Computed values

* ilmenite zinc metastannate: HSE06+BSE reflectance at 589 nm 12.87 %, refractive index at 589 nm 2.119
* Sc-Zn compound Sc2Zn [#139], at the lattice parameters of Sc2Ag: DFT-PBEsol reflectance at 589 nm 50.83 %, refractive index at 589 nm 2.473, extinction coefficient at 589 nm 2.838, refractive index at 193 nm 1.007, extinction coefficient at 193 nm 2.565
* GeS [Pmma]: mBEEF reflectance at 589 nm 15.43 %, refractive index at 589 nm 2.235, extinction coefficient at 589 nm 0.327, refractive index at 193 nm 2.230, extinction coefficient at 193 nm 2.332; vs experiment: GeS (Pnma): refractive index = 3.267 (at 589 nm)
* Ti-Ni-Au compound TiNi4Au [#216], 10 GPa: DFT-PBEsol reflectance at 589 nm 60.19 %, refractive index at 589 nm 2.934, extinction coefficient at 589 nm 3.742, refractive index at 193 nm 1.225, extinction coefficient at 193 nm 1.724
* CaBi2GeO6 [#146]: G0W0+BSE reflectance at 589 nm 18.88 %, refractive index at 589 nm 2.537
* nickel indium oxide (NiIn2O4) [#74]: DFT-PBEsol reflectance at 589 nm 18.56 %, refractive index at 589 nm 2.442, extinction coefficient at 589 nm 0.381, refractive index at 193 nm 1.698, extinction coefficient at 193 nm 0.694
* barium silver aluminum oxide (Ba2AgAl2O6) [#12]: DFT-r2SCAN reflectance at 589 nm 10.84 %, refractive index at 589 nm 1.977, extinction coefficient at 589 nm 0.082, refractive index at 193 nm 2.058, extinction coefficient at 193 nm 0.537
* iron titanium silicide (FeTi2Si2) [#12], -3% biaxial (001) strain at constant perpendicular cell length: DFT-PBEsol reflectance at 589 nm 51.76 %, refractive index at 589 nm 3.107, extinction coefficient at 589 nm 2.982, refractive index at 193 nm 2.047, extinction coefficient at 193 nm 2.023
* Au-In-Sn compound Au6InSn [#187]: mTASK reflectance at 589 nm 73.92 %, refractive index at 589 nm 1.595, extinction coefficient at 589 nm 4.211, refractive index at 193 nm 1.353, extinction coefficient at 193 nm 1.690
* In5N3As2 [#139]: DFT-r2SCAN reflectance at 589 nm 41.96 %, refractive index at 589 nm 3.100, extinction coefficient at 589 nm 2.134, refractive index at 193 nm 1.506, extinction coefficient at 193 nm 1.858
* BaGaP2O8 [#12]: OFR2 reflectance at 589 nm 3.653 %, refractive index at 589 nm 1.436, extinction coefficient at 589 nm 0.167, refractive index at 193 nm 2.052, extinction coefficient at 193 nm 0.047
* alpha-tantalum hemicarbide: DFT-PBEsol (remark: doubtful: two programs disagree under PBEsol) reflectance at 589 nm 47.44 %, extinction coefficient at 589 nm 2.550, extinction coefficient at 193 nm 2.053
* Nb-W-Pd compound NbWPd8 [#83]: DFT-r2SCAN reflectance at 589 nm 61.97 %, extinction coefficient at 589 nm 4.116, refractive index at 193 nm 0.872, extinction coefficient at 193 nm 2.089
* LaYbH2O4 [Pm], -0.8% biaxial strain in the (100) plane: HSE06+BSE reflectance at 589 nm 11.28 %, refractive index at 589 nm 2.011
* copper niobium sulfide (CuNbS3) [#11]: rev-vdW-DF2 reflectance at 589 nm 45.57 %, refractive index at 589 nm 4.277, extinction coefficient at 589 nm 1.894, refractive index at 193 nm 1.691, extinction coefficient at 193 nm 2.093
* Rb-Cd-Bi compound RbCd4Bi3 [#123]: DFT-PBEsol reflectance at 589 nm 54.40 %, refractive index at 589 nm 3.710, extinction coefficient at 589 nm 3.219, refractive index at 193 nm 0.502, extinction coefficient at 193 nm 1.663
* stannite Cu2HgSnSe4: vdW-DF2 reflectance at 589 nm 30.10 %, refractive index at 589 nm 2.813, extinction coefficient at 589 nm 1.248, refractive index at 193 nm 1.837, extinction coefficient at 193 nm 1.980
* Ta-Rh-Au compound TaRhAu [#107], (001) plane strained biaxially by -2.4%: DFT-r2SCAN reflectance at 589 nm 43.23 %, refractive index at 589 nm 4.147, extinction coefficient at 589 nm 1.651, refractive index at 193 nm 1.550, extinction coefficient at 193 nm 2.331
* Nb-Ni-Ga compound Nb6NiGa [#200]: DFT-PBEsol reflectance at 589 nm 65.95 %, refractive index at 589 nm 3.099, extinction coefficient at 589 nm 4.428, refractive index at 193 nm 1.452, extinction coefficient at 193 nm 2.803
* Hf8SiC3 [#166]: DFT-r2SCAN reflectance at 589 nm 47.04 %, refractive index at 589 nm 2.743, extinction coefficient at 589 nm 2.590, refractive index at 193 nm 1.980, extinction coefficient at 193 nm 1.802
* bismuth iridate pyrochlore: DFT-r2SCAN reflectance at 589 nm 10.77 %, refractive index at 589 nm 1.892, refractive index at 193 nm 1.777, extinction coefficient at 193 nm 1.925
* MgHg5Se6 [R32], on the lattice of MgPb5Se6: DFT-r2SCAN reflectance at 589 nm 38.27 %, refractive index at 589 nm 3.167, extinction coefficient at 589 nm 1.778, refractive index at 193 nm 1.769, extinction coefficient at 193 nm 1.457
* Hf2Ir2Co2InSn [P-4m2]: DFT-PBEsol reflectance at 589 nm 49.05 %, refractive index at 589 nm 4.052, extinction coefficient at 589 nm 2.508, refractive index at 193 nm 1.801, extinction coefficient at 193 nm 2.269
* Sc5GeS4 [#87]: DFT-r2SCAN reflectance at 589 nm 29.43 %, refractive index at 589 nm 2.384, extinction coefficient at 589 nm 1.436, refractive index at 193 nm 2.054, extinction coefficient at 193 nm 1.666
* Ca2OsBiO6 [R-3], -3% biaxial strain in the (0001) plane: DFT-PBEsol reflectance at 589 nm 21.23 %, refractive index at 589 nm 2.573, extinction coefficient at 589 nm 0.547, refractive index at 193 nm 1.910, extinction coefficient at 193 nm 1.234
* Pt2Si3 [P63/mmc], +0.5% uniaxial strain along [11-20]: OFR2 reflectance at 589 nm 47.51 %, refractive index at 589 nm 2.922, extinction coefficient at 589 nm 2.624, refractive index at 193 nm 2.088, extinction coefficient at 193 nm 2.014
* Ta-Fe-Ga compound TaFeGa5 [#123], (001) plane strained biaxially by -1.5%: DFT-PBEsol reflectance at 589 nm 51.53 %, refractive index at 589 nm 3.250, extinction coefficient at 589 nm 2.959, refractive index at 193 nm 1.371, extinction coefficient at 193 nm 3.110
* In4Ga3AlAs8 [P-4m2]: DFT-PBEsol (remark: doubtful) reflectance at 589 nm 41.04 %, refractive index at 589 nm 4.217, extinction coefficient at 589 nm 1.180, refractive index at 193 nm 0.928
* CuScSnSe4 [Imma]: DFT-r2SCAN reflectance at 589 nm 31.92 %, refractive index at 589 nm 3.234, extinction coefficient at 589 nm 1.037, refractive index at 193 nm 1.622, extinction coefficient at 193 nm 2.029
* Ga4NP3 [#156], +1% uniaxial strain parallel to [1-100]: EV93 reflectance at 589 nm 27.97 %, refractive index at 589 nm 3.231, extinction coefficient at 589 nm 0.205, refractive index at 193 nm 1.810, extinction coefficient at 193 nm 2.783
* Mg-Ta-Ir compound MgTaIr2 [#123]: WC reflectance at 589 nm 51.12 %, refractive index at 589 nm 4.365, extinction coefficient at 589 nm 2.634, refractive index at 193 nm 1.412, extinction coefficient at 193 nm 2.578
* cubic PbVO3 [Pm-3m], on the lattice of BaVO3: DFT-r2SCAN reflectance at 589 nm 26.13 %, refractive index at 589 nm 3.041, extinction coefficient at 589 nm 0.369, refractive index at 193 nm 2.131, extinction coefficient at 193 nm 1.552